First-principles data

compound  space group  system  method  lowest optical-branch frequency at the BZ center (negative for an imaginary mode) [cm-1]
rocksalt BaSe  No. 225  (001) plane strained biaxially by +2.4%  MACE-MPA-0 (machine-learned potential)  84.36